According to PBEsol+DMFT at 600 K, La3TiO6 (space group Cmc21) has a fraction of states at the poorer edge of the gap from a single magnetic species in dynamical mean-field theory of 52 %.

At the DFT-r2SCAN level, a (11-20) slab of nickeline (NiAs) (space group P63/mmc) (nonmagnetic calculation) shows a surface formation energy of 0.84 J/m².

According to r2SCAN+rVV10, Co3In3P4 (space group P21/m) has a ρ of 6.55 g/cm³, a decomposition energy (negative if stable) of 76 meV per atom, an energy of cohesion of 4.02 eV per atom and a density of states at the Fermi level of 0.33 per eV per atom.

According to DFT-r2SCAN, VCu2Zn (space group P4/m) has a maximum local magnetic moment of 1.08 μ_B, a Js of 0.00 T, an unsigned degree of spin polarisation at EF of 0.00 % and an energy change from FM to the most stable non-FM ordering of -11 meV per magnetic atom.

At the DFT-r2SCAN level, KMn3CuAs3 (space group P4mm) shows a magnetic moment per atom of 0.00 μB/atom.

According to DFT-r2SCAN, HfFeCu2 (space group Fm-3m) has a volume of 14.3 A^3/atom.

At the r2SCAN+U level, FeScTaO5 (space group Cc) shows a maximum local magnetic moment of 3.38 μ_B, a Js of 0.00 T and an energy change from FM to the most stable non-FM ordering of -26 meV per magnetic atom.

According to DFT-r2SCAN, Y2PdGe3 (space group P6/mmm) has a heat of formation of -0.88 eV per atom.

At the DFT-r2SCAN level, HfVPd6 (space group Fm-3m) shows a heat of formation of -0.58 eV per atom.

According to DFT-r2SCAN, Na2MnCoH6 (space group Fm-3m) has a heat of formation of -0.17 eV per atom.

At the DFT-r2SCAN level, ScSn (space group Cmcm) (nonmagnetic calculation) shows a heat of formation of -0.66 eV per atom.

At the DFT-r2SCAN level, BaC2 (space group I-4m2) shows a volume of 26.9 A^3/atom.